Simulation summary

| Crystal | Space group | Case | Functional | Remark | Result | experiment |
|---|---|---|---|---|---|---|
| RaPdBr6 | R-3m | - | hybrid DFT (HSE06) | without LO-TO splitting | highest zone-center phonon frequency 248 cm-1 | - |
| HfPd2Mn | I4/mmm, tetragonal | - | DFT (PBEsol) | doubtful: differences from other cells or methods may come from unequal k-meshes, smearings or other settings | shear modulus (Hill average) 69.68 GPa; Young's modulus (Hill average) 183.5 GPa; elastic constant C11 212.5 GPa; elastic constant C12 133.2 GPa; elastic constant C13 136.9 GPa; elastic constant C33 280.1 GPa | - |
| PtSiS3 | C2/m, monoclinic | - | hybrid DFT (HSE06) | doubtful: it includes the strain energy of another functional's geometry | formation energy -0.67 eV/atom | - |
| ZrAuGe | P-6m2, hexagonal | - | DFT (r2SCAN) | - | formation energy -0.54 eV/atom | - |
| Al3NP2 | Imm2, orthorhombic | at 10 GPa | DFT (r2SCAN) | - | lowest optical phonon at the zone centre (negative if imaginary) 145.0 cm⁻¹ | - |
| Sr3CaMg6Ga2 | R3m, rhombohedral | - | SCAN | doubtful: it includes the strain energy of another functional's geometry | formation energy -0.20 eV/atom | - |
| Ca2HfTaSb4 | P2/m | - | DFT (r2SCAN) | - | volume 27.0 Å³/atom | - |
| Y2In2GaN5 | R-3m, rhombohedral | - | r2SCANh | - | volume 12.6 Å³/atom | - |
| hcp platinum | P63/mmc, hexagonal | - | optB86b-vdW | doubtful | density of states within about 0.2 eV of the Fermi level 1.842 states/eV per atom | - |
| Zn2SeTe | P3m1 | - | PBE0 | - | theoretical band gap 2.12 eV | ZnSe0.5Te0.5 (alloy, F-43m): band gap 2.3 eV |
| CoNi5 | Cmmm | on the lattice of CoCu5 | DFT (r2SCAN) | - | density of states within about 0.2 eV of the Fermi level 1.104 states/eV per atom; spin polarisation near the Fermi level -73.10 %; largest spin moment on one atom 2.128 μB | - |
| AcZn2PAs2N2 | Fmm2 | - | DFT (PBEsol) | - | volume 16.9 Å³/atom | - |